Calculated properties

reaction Ru(cymene)(chd)* → Ru(cymene)* + chd* on Ru(10-15) precovered with 0.6 cymene per nm², 1.69 nm² cell, chd: 1,3-cyclohexadiene, cymene: p-cymene; rev-vdW-DF2 (remark: the barrier may be far too high, as the path may not begin at the reactant's lowest pose; the layer rearranges into a higher form than its reference, and a lower one may exist; close to its periodic image, so may depend on the cell's size; the search may have missed a lower arrangement of the layer); Ru–C distance in the transition state, breaking bond 3.08 Å; absolute value of the transition-state imaginary frequency, frozen slab 54 cm-1; net adsorbate charge at the transition state from Bader analysis -0.80 e; zero-point energy correction to the forward activation energy 0.03 eV